First-principles data

At the r2SCAN meta-GGA level, an N vacancy near the interface of SiO2 on the polar faces of Al0.25Ga0.75N (5.8 Å into the Al0.25Ga0.75N from interface 2, the N face, (000-1), of Al0.25Ga0.75N against SiO2, at a site bonded to 2 Al + 2 Ga) (remark: one site in one model; shallow levels aren't counted; includes a wider rearrangement of the stack) shows a stable charge with the Fermi level at the VBM of Al0.25Ga0.75N of 3 e and a stable charge with the Fermi level at the CBM of Al0.25Ga0.75N of 0.00 e.
According to TASK, an O interstitial near the Al2O3/Al0.25Ga0.75N(0001) interface (5.4 Å into the Al0.25Ga0.75N from interface 2, the N face, (000-1), of Al0.25Ga0.75N against Al2O3, bonded to 2 Al + 2 Ga at charge +2, bonded to 2 Al + 1 N at charge 0) (remark: one site in one model; shallow levels aren't counted; includes a wider rearrangement of the stack; the defect moves or rebonds away from this site) has a stable charge with the Fermi level at the VBM of Al0.25Ga0.75N of 2 e and a stable charge with the Fermi level at the CBM of Al0.25Ga0.75N of 0.00 e.